Simulation summary

Pd2Te2IBr3 [Pm]
functional: rVV10
remark: doubtful: the cell and its end members may not have kept one structure
PdTeI2–PdTeBr2 mixing energy (P21/m endmembers as reference): 4.962 meV/atom